Computed values

[r2SCAN+D3(BJ)-ATM] Lu2Ge2O7 in P43212 (remark: doubtful): orientationally averaged effective hole mass (harmonic average) = 2.492 m_0
[rVV10] Li2TeI6 in R-3: orientationally averaged effective hole mass (harmonic average) = 1.675 m_0, modulus of rigidity (Hill average) = 9.21 GPa, E_Hill = 23.48 GPa, elastic constant C11 = 35.21 GPa, elastic constant C12 = 10.91 GPa
[DFT-LDA] BaPdS2 in Cmcm (remark: doubtful): orientationally averaged effective hole mass (harmonic average) = 1.228 m_0
[SCAN+rVV10] Cs4KCuO2Te in P4/mmm (remark: doubtful): orientationally averaged effective hole mass (harmonic average) = 2.138 m_0
[TPSS] RhTeBr in C2/m: orientationally averaged effective hole mass (harmonic average) = 0.933 m_0
[PBEsol+D3] CdSnCl6 in P312 (remark: doubtful): orientationally averaged effective hole mass (harmonic average) = 2.103 m_0
[GLLB-SC] GaAlN2 in Cm: orientationally averaged effective hole mass (harmonic average) = 0.602 m_0
[rev-vdW-DF2] N in P-1, uniaxial strain ε = -1.5% along [010] (remark: doubtful): orientationally averaged effective hole mass (harmonic average) = 5.070 m_0
[MVS] Mg5VO6 in C2/m (remark: doubtful): orientationally averaged effective hole mass (harmonic average) = 5.549 m_0
[DFT (PBEsol)] Cd6ZnS2Se5 in R3m, (0001)-plane biaxial strain: -1.2%: orientationally averaged effective hole mass (harmonic average) = 0.194 m_0, ΔE vs. the undeformed cell = 2.502 meV atom⁻¹, mean biaxial stress (tension positive) = -1.120 GPa
[r2SCAN meta-GGA] NaCuIn2Se4 in I-42m: orientationally averaged effective hole mass (harmonic average) = 0.329 m_0
[optB88-vdW] Pb2AlNbO6 in Fm-3m, +2.4% uniaxial strain along [110], other dimensions held: orientationally averaged effective hole mass (harmonic average) = 0.435 m_0
[r2SCAN meta-GGA] PS3F in Pc: orientationally averaged effective hole mass (harmonic average) = 1.468 m_0
[PBEsol+U] RbNiO6I in P312 (remark: doubtful): orientationally averaged effective hole mass (harmonic average) = 4.841 m_0
[HISS] Cu2MnZrS4 in Fmm2: orientationally averaged effective hole mass (harmonic average) = 1.460 m_0, highest spin moment of any atom = 4.506 μ_B
[r2SCAN meta-GGA] wolframite-type MgWO4 in P2/c (remark: doubtful: two programs disagree under PBEsol): orientationally averaged effective hole mass (harmonic average) = 3.997 m_0
[r2SCAN meta-GGA] Mg2Cd3S3Se2 in Imm2, uniaxial strain ε = +1% along [001] (remark: doubtful): orientationally averaged effective hole mass (harmonic average) = 0.538 m_0
[mBJ] Hf2ZrSiSe8 in P-42m (remark: doubtful): orientationally averaged effective hole mass (harmonic average) = 0.578 m_0
[r2SCAN meta-GGA] MgAl2SiO6 in R3 (remark: doubtful): orientationally averaged effective hole mass (harmonic average) = 2.709 m_0
[rVV10] C4H6N4O3Se2 in P-1 (remark: doubtful): orientationally averaged effective hole mass (harmonic average) = 5.418 m_0
[r2SCAN meta-GGA] InTaO4 in Cmcm, (001)-plane biaxial strain: -1.6%: orientationally averaged effective hole mass (harmonic average) = 1.450 m_0, ΔE vs. the undeformed cell = 3.978 meV atom⁻¹, mean biaxial stress (tension positive) = -2.678 GPa
[r2SCAN meta-GGA] CaSbO3 in R-3, at the lattice parameters of CaBiO3 (remark: doubtful): orientationally averaged effective hole mass (harmonic average) = 1.382 m_0
[N12] orthorhombic tridymite (SiO2) in C2221, +3.6% shear strain between [001] and [100] (remark: doubtful): orientationally averaged effective hole mass (harmonic average) = 1.969 m_0
[rev-vdW-DF2] CdPO2F in P2_1/m: orientationally averaged effective hole mass (harmonic average) = 1.517 m_0
[r2SCAN meta-GGA] CsRbLi2Cd2Te4 in C222: orientationally averaged effective hole mass (harmonic average) = 0.591 m_0, modulus of rigidity (Hill average) = 11.25 GPa, E_Hill = 28.35 GPa, Poisson's ratio (Hill) = 0.260, longitudinal acoustic velocity (polycrystalline average) = 2.696 km s⁻¹
[DFT (PBEsol)] CsLiZrF6 in P312, (0001)-plane biaxial strain: +1.5%: orientationally averaged effective hole mass (harmonic average) = 2.581 m_0, ΔE vs. the undeformed cell = 1.190 meV atom⁻¹, mean biaxial stress (tension positive) = 0.686 GPa
[mBJ] Bi2SO5 in P1: orientationally averaged effective hole mass (harmonic average) = 1.114 m_0
[r2SCAN meta-GGA] Cu2ZnCdGa2S6 in P1, +2.4% biaxial strain in the (001) plane, other dimensions held: orientationally averaged effective hole mass (harmonic average) = 0.473 m_0, ΔE vs. the undeformed cell = 12.59 meV atom⁻¹, mean biaxial stress (tension positive) = 4.008 GPa
[rMS-RPBEl] MoH3F3 in R3m: orientationally averaged effective hole mass (harmonic average) = 1.537 m_0
[MS-PBEl] ZnSnSSe in P6_3mc, (0001)-plane biaxial strain: +1%: orientationally averaged effective hole mass (harmonic average) = 0.632 m_0
[GLLB-SC] Sc2In2Al3N7 in Cm, uniaxial strain ε = -2.4% along [010] (remark: doubtful): orientationally averaged effective hole mass (harmonic average) = 1.270 m_0
[HSE06 hybrid DFT] ZrMoWO8 in Cm, uniaxial strain ε = +0.75% along [010] (remark: doubtful): orientationally averaged effective hole mass (harmonic average) = 1.862 m_0